| Formula | Theory | Remark | Result |
|---|---|---|---|
| Ge/In₀.₁₂₅Al₀.₅Ga₀.₃₇₅As interface, pseudomorphic on Ge(110) | HSE06 with spin–orbit coupling | - | VBO (first layer − the second layer) 0.815 eV; calculated Eg(first layer) 0.716 eV; calculated Eg(second layer) 1.816 eV |
| GaP₀.₃₁₂₅Sb₀.₆₈₇₅/AlP₀.₄₃₇₅Sb₀.₅₆₂₅ interface, pseudomorphic on InP(001) | HSE06 with spin–orbit coupling | - | VBO (first layer − the second layer) 0.562 eV; calculated Eg(second layer) 1.367 eV |
| KTa₀.₂₅Nb₀.₇₅O₃/LaGa₀.₅Sc₀.₅O₃ interface, pseudomorphic on KTa₀.₂₅Nb₀.₇₅O₃(001) | a dielectric-dependent hybrid with spin–orbit coupling | - | VBO (first layer − the second layer) 0.094 eV; calculated Eg(first layer) 3.019 eV; calculated Eg(second layer) 6.514 eV |
| PbSnO3/BaTiO3 on PbSnO3(001) | a dielectric-dependent hybrid with spin–orbit coupling | - | VBO (first layer − the second layer) 0.266 eV; calculated Eg(first layer) 3.003 eV; calculated Eg(second layer) 3.064 eV |
| Hg₀.₃₁₂₅Cd₀.₃₁₂₅Mg₀.₃₇₅Se/GaSb interface, pseudomorphic on GaSb(110) | HSE06 with spin–orbit coupling | - | VBO (first layer − the second layer) -1.378 eV; calculated Eg(first layer) 1.426 eV; calculated Eg(second layer) 0.593 eV |
| SrSnO₃/LaAl₀.₇₅Lu₀.₂₅O₃ interface, pseudomorphic on GdScO₃(001) | a dielectric-dependent hybrid with spin–orbit coupling | - | VBO (first layer − the second layer) -0.952 eV; calculated Eg(first layer) 4.499 eV; calculated Eg(second layer) 6.114 eV |
| KTa₀.₇₅Nb₀.₂₅O₃/LaAl₀.₂₅In₀.₇₅O₃ interface, pseudomorphic on LaAl₀.₂₅In₀.₇₅O₃(001) | a dielectric-dependent hybrid with spin–orbit coupling | - | VBO (first layer − the second layer) 0.011 eV; calculated Eg(first layer) 3.341 eV; calculated Eg(second layer) 5.284 eV |
| AlN/In₀.₀₆₂₅Al₀.₁₈₇₅Ga₀.₇₅N interface, pseudomorphic on AlN(0001) | HSE06 with spin–orbit coupling | this method failed a lab check: barrier for holes | VBO (first layer − the second layer) -0.842 eV |
| ZnSe₀.₉₃₇₅Te₀.₀₆₂₅/AlAs interface, pseudomorphic on Ge(110) | HSE06 with spin–orbit coupling | - | VBO (first layer − the second layer) -0.368 eV; calculated Eg(first layer) 2.186 eV; calculated Eg(second layer) 1.967 eV |
| InAs/InP0.6875Sb0.3125 on InAs(001) | HSE06 with spin–orbit coupling | - | VBO (first layer − the second layer) -0.122 eV; calculated Eg(first layer) 0.300 eV |
| Sr₀.₅Pb₀.₅TiO₃/SrTiO₃ interface, pseudomorphic on Sr₀.₅Pb₀.₅TiO₃(001) | a dielectric-dependent hybrid with spin–orbit coupling | - | VBO (first layer − the second layer) 0.818 eV; calculated Eg(first layer) 2.560 eV; calculated Eg(second layer) 3.439 eV |
| β-AlGaO₃/β-AlIn₀.₅Ga₀.₅O₃ interface, pseudomorphic on β-Ga₂O₃(010) | a dielectric-dependent hybrid with spin–orbit coupling | this method failed a lab check: barrier for holes | VBO (first layer − the second layer) 0.060 eV |
| BaSnO₃/LaSc₀.₅Lu₀.₅O₃ interface, pseudomorphic on LaSc₀.₅Lu₀.₅O₃(001) | a dielectric-dependent hybrid with spin–orbit coupling | - | VBO (first layer − the second layer) -0.728 eV; calculated Eg(first layer) 3.098 eV; calculated Eg(second layer) 6.315 eV |
| Zn₀.₁₂₅Cd₀.₈₇₅S₀.₅₆₂₅Te₀.₄₃₇₅/GaAs₀.₁₈₇₅Sb₀.₈₁₂₅ interface, pseudomorphic on InAs(110) | HSE06 with spin–orbit coupling | - | VBO (first layer − the second layer) -1.105 eV; calculated Eg(first layer) 1.356 eV; calculated Eg(second layer) 0.377 eV |
| In₀.₁₂₅Al₀.₈₇₅N/GaN interface, pseudomorphic on GaN(0001) | HSE06 with spin–orbit coupling | this method failed a lab check: barrier for holes | VBO (first layer − the second layer) -0.465 eV |
| Ge/AlAs₀.₂₅P₀.₄₃₇₅Sb₀.₃₁₂₅ interface, pseudomorphic on Ge(110) | HSE06 with spin–orbit coupling | - | VBO (first layer − the second layer) 0.780 eV; calculated Eg(first layer) 0.716 eV; calculated Eg(second layer) 1.331 eV |